Simulation summary

## Ca5Au2Zn (I4/mcm)
DFT-r2SCAN results
electronic DOS at the Fermi energy: 0.66 per eV per atom

## cubic RhMnCrSi (F4̄3m, no. 216)
DFT-r2SCAN results
heat of formation: -0.48 eV per atom

## orthorhombic YbLaS₃ (Pnma, no. 62)
DFT-r2SCAN results
average atomic basin volume of lanthanum from Bader analysis: 21.4 Å^3
average atomic basin volume of ytterbium from Bader analysis: 14.0 Å^3
average atomic basin volume of sulfur from Bader analysis: 29.2 Å^3

## tetragonal Bi₂SnPd₇P₂ (I4/mmm, no. 139)
DFT-r2SCAN results
average atomic basin volume of palladium from Bader analysis: 18.1 Å^3
average atomic basin volume of tin from Bader analysis: 16.0 Å^3
average atomic basin volume of bismuth from Bader analysis: 26.0 Å^3
average atomic basin volume of phosphorus from Bader analysis: 17.6 Å^3

## rhombohedral Bi₃Y₈SbTe₄ (R3̄m, no. 166)
r²SCAN+rVV10 results
elastic constant C11: 112 GPa
elastic constant C12: 33.1 GPa
elastic constant C13: 48.7 GPa
elastic constant C33: 93.5 GPa
elastic constant C44: 55.3 GPa
elastic constant C14: -22.8 GPa

## trigonal BiCaNaBr₆ (P3̄1c, no. 163)
r²SCAN+rVV10 results
electron occupation of the 6s subshell per bismuth atom: 2.0
centroid of the occupied Bi 6s PDOS (E_VBM = 0): -9.11 eV
electron occupation of the 6p subshell per bismuth atom: 2.0
electron occupation of the 4p subshell per bromine atom: 5.6
centroid of the occupied Br 4p PDOS (E_VBM = 0): -1.25 eV

## orthorhombic Ag₂Mg₉Y₃ (Immm, no. 71)
DFT-r2SCAN results
Re εr at 633 nm wavelength: -6.6
optical dielectric constant (imaginary part, 633 nm): 10

## monoclinic Tm₂DyTl₃Se₆ (C2/m, no. 12)
r²SCAN+rVV10 shifted to the HSE06 gap results
long-wavelength index of refraction: 2.74
optical permittivity ε_opt: 7.49
n(589 nm): 2.98
zero-frequency electronic birefringence Δn(0): 0.111
double refraction for 589 nm light: 0.143
direct absorption onset at α = 1 μm⁻¹: 2.96 eV

## cubic Ca₆Sb₂ON (Fm3̄m, no. 225)
DFT-r2SCAN results
elastic constant C11: 115 GPa
elastic constant C12: 36.5 GPa
elastic constant C44: 53.0 GPa

## orthorhombic Ir₃Ba₂ (Cmce, no. 64), 193Ir Mössbauer spectrum
DFT-r2SCAN results
average isomer shift relative to Ir metal: 1.88 mm/s

## orthorhombic PuK₂CsO₅ (Immm, no. 71)
DFT-r2SCAN results
E_above_hull: 0.0 meV atom⁻¹
energy of cohesion: 4.49 eV per atom
density: 5.19 g cm⁻³
formation energy per atom including spin-orbit coupling: -2.348 eV per atom

## MgZnS2 (Cm)
DFT-r2SCAN results
shear elastic modulus: 26.1 GPa
Young's modulus: 69.4 GPa
Poisson coefficient: 0.33
density: 3.02 g cm⁻³
B: 67.9 GPa
Ranganathan–Ostoja-Starzewski anisotropy index: 0.13